DFT results

| crystal | space group | method | remark | result |
|---|---|---|---|---|
| PuAl2Si2 | Imma | DFT-r2SCAN | - | volume 16.9 Å³/atom |
| InSiSe₃ | C2/m | r2SCAN+rVV10 | - | field gradient Vzz (In) -9.44 ×10²¹ V/m²; field gradient's asymmetry (In) 0.09; quadrupole coupling size (In) 176 MHz; highest NQR line (In) 29.4 MHz; field gradient Vzz (Si) -0.88 ×10²¹ V/m²; field gradient's asymmetry (Si) 0.00 |
| La3RhPd2Sn3 | P-62m | DFT-r2SCAN | - | states at the Fermi level 0.34 per eV per atom |
| LiAcSi | P6₃/mmc | DFT-r2SCAN | - | resistivity times mean free path along worst axis 134 ×10⁻¹⁶ Ω m² |
| KTl2AcBr6 | P21/c | r2SCAN+rVV10 | - | field gradient Vzz (Ac) -3.30 ×10²¹ V/m²; field gradient's asymmetry (Ac) 0.65 |
| C₇H₃NO₄Pb | P2₁/c | r2SCAN+rVV10 | - | energy above hull 183 meV/atom; cohesive energy 5.56 eV/atom; density 3.42 g/cm³; formation energy with spin-orbit coupling -0.526 eV/atom |
| CePtIn₄ | Cmcm | DFT-r2SCAN | - | nearest neighbours (Pt–In) 2.66 Å; nearest neighbours (In–In) 2.99 Å; nearest neighbours (Ce–In) 3.19 Å |
| Gd₂GaGe | Amm2 | DFT-r2SCAN | - | unscreened plasma energy of free electrons 3.25 eV; least unscreened plasma energy over polarisations 2.40 eV; lowest plasmon 13.99 eV; sunlight absorbed by an opaque piece 55 %; daylight through a 10 nm film 27 %; width of hyperbolic range 0.01 eV |
| Pd₇ZnP₂ | I4/mmm | DFT-r2SCAN | metallic, and in good metals electrons carry most of the heat | electronic thermal conductivity by Wiedemann Franz at 300 K (PBEsol) 47 W/(m K); bulk over shear modulus 3.28; longitudinal sound speed 4.98 km/s; transverse sound speed 2.32 km/s; mean sound speed 2.61 km/s; Debye temperature 316 K; minimum lattice thermal conductivity 0.88 W/(m K) |
| LaAu₂GaGe | P4/nmm | DFT-r2SCAN | - | elastic constant (C11) 164 GPa; elastic constant (C12) 52.1 GPa; elastic constant (C13) 88.6 GPa; elastic constant (C33) 137 GPa; elastic constant (C44) 50.0 GPa; elastic constant (C66) 31.4 GPa |
| CoTaTe2 | P21/c | r2SCAN+rVV10 | - | interband ε2 (0.5 eV) 25; interband ε2 (0.75 eV) 23; interband ε2 (1 eV) 18; interband ε2 (1.25 eV) 15; interband ε2 (1.5 eV) 16; interband ε2 (2 eV) 14 |
| La₃Ga₅TaO₁₄ | P321 | DFT-r2SCAN | - | mean Bader charge (La) 2.23 e; mean Bader charge (Ga) 1.89 e; mean Bader charge (Ta) 2.79 e; mean Bader charge (O) -1.35 e |